Formula, Symmetry, Case, observed, Theory, Remark, Surface energy [J/m2]
RuNiGe2, P2_1, "(100) facet, 4.7 Å film", -, PET-OMat-S (machine-learned potential), -, 1.32
β-Sn, I4_1/amd, "(110) facet, 10.3 Å film", "Sn (I41/amd): mean surface energy 0.685 J/m² (in Sn vapour, wire stretching)", DFT (PBE), doubtful: it includes the strain energy of another functional's geometry, 0.49
W3MoSi8, Immm, "(010) facet, 3.9 Å film", -, r2SCAN meta-GGA, doubtful: it includes the strain energy of another functional's geometry, 2.56
Rh3Si2, P-3m1, "(0001) surface, 15.1 Å film", -, DFT (PBEsol), -, 1.90
Co2NiSi6, I4/mmm, "(100) facet, 7.5 Å film", -, PET-OMAD-S (machine-learned potential), -, 1.83
B4 MgO, -, "(10-10) facet, 17.2 Å film", MgO (Fm-3m): mean surface energy 1.2 J/m² (298 K), rigid-ion Morse (force field), -, 1.22
HfTiSi4, Amm2, "(010) facet, 3.6 Å film", -, PET-MAD-S 1.6 (machine-learned potential), -, 1.91
GaBP2, R3m, "(11-20) surface, 5.2 Å film", -, MACE-MPA-0+D3(BJ) (machine-learned potential), -, 0.84
TiRuTe, F-43m, "(110) surface, 6.4 Å film", -, DFT (PBEsol), -, 1.52
PbSnSSe, R3m, "(11-20) facet, 8.5 Å film", -, DFT-LDA, doubtful: it includes the strain energy of another functional's geometry, 0.48
WP2, C2/m, "(100) surface, 14.8 Å film", -, DFT (PBEsol), -, 1.79
Mo, -, "(111) facet, 6.3 Å film", "Mo (bcc, Im-3m): mean surface energy 2.2 J/m²", DFT-LDA, doubtful: it includes the strain energy of another functional's geometry, 3.61
TiW4, C2/m, "(100) facet, 19.4 Å film", -, EAM (force field), -, 3.16
FeNiB2, P2_1/m, "(010) facet, 7.5 Å film", -, DFT-LDA, doubtful: it includes the strain energy of another functional's geometry, 3.55
MnPdTe2, P-3m1, "(10-10) facet, 3.6 Å film", -, DFT (PBEsol), -, 0.52
Mg4SiGe, P4/mmm, "(101) facet, 14.5 Å film", -, DFT (PBE), -, 0.57
InGa2Al2As5, R3m, "(11-20) facet, 6.1 Å film", -, PET-OMAD-S (machine-learned potential), -, 0.67
vacancy-ordered double perovskite Rb2TiCl6, Fm-3m, "(111) facet, 17.7 Å film", -, SCAN, doubtful: it includes the strain energy of another functional's geometry, 0.09
Cd2SSe, P63mc, "(10-10) surface, 3.7 Å film", -, PET-OMAD-S (machine-learned potential), -, 0.30
rutile-type RhO2, -, "(110) facet, 6.3 Å film", -, DFT (PBEsol), -, 1.38
Al2NP, P3m1, "(11-20) facet, 3.5 Å film", -, DFT (PBE), -, 0.36
PbSi7, R3m, "(11-20) surface, 3.9 Å film", -, DFT (PBEsol), -, 0.91
BAlN2, Pmn2_1, "(010) facet, 10.1 Å film", -, DFT-LDA, doubtful: it includes the strain energy of another functional's geometry, 6.14
AgAlTe2, R-3m, "(11-20) facet, 8.2 Å film", -, r2SCAN meta-GGA, doubtful: it includes the strain energy of another functional's geometry, 0.10